Calculated properties

## GaIn3NAs3 in Cm, No. 8
r2SCAN results
volume: 23.4 Å³/atom